Simulation summary

Interstitial Mg in ZnInGaO4 (R3m) (ordered model, charge +2, no free-carrier scattering, 1e20 defects/cm³) was studied in HSE06 (partly with r²SCAN force constants) + T-matrix and Boltzmann transport (remark: the same calculation in r2SCAN missed its lab check on dopants that give free carriers; the defect's scattering is probably a little low; the real, disordered material conducts heat much less well), where its mean inverse phonon lifetime at 0.5 THz from defect-induced force-constant changes alone equals 0.020 ns⁻¹, its mean inverse phonon lifetime at 1 THz from defect-induced force-constant changes alone equals 0.30 ns⁻¹, its mean inverse phonon lifetime at 1.5 THz from defect-induced force-constant changes alone equals 1.9 ns⁻¹, its mean inverse phonon lifetime at 2 THz from defect-induced force-constant changes alone equals 7.7 ns⁻¹, its mean inverse phonon lifetime at 3 THz from defect-induced force-constant changes alone equals 98 ns⁻¹ and its mean inverse phonon lifetime at 4 THz from defect-induced force-constant changes alone equals 140 ns⁻¹.
Within r²SCAN on r²SCAN+rVV10 geometries, an O atom (in CH2O2; bonded to C, and to Si of the surface) of reacted HCOOH (turned into C2H5O2 (with CH3 from the slab, on Si)) on amorphous SiO2 with 2.1 OSiMe3 and 2.1 OH per nm² (at a coverage of 0.69/nm²) (remark: one small patch, and a learned potential made the glass; the surface is metastable, as it has a lower form; other products may be lower) is found to have an atoms-in-molecules (AIM) charge on O in the ground state of -1.40 e, a net Bader charge of the core-ionized oxygen atom, core-hole charge included of -0.79 e and a ΔN_Bader of the adsorbate (core-hole state minus ground state, overestimates charge transfer) of 0.38.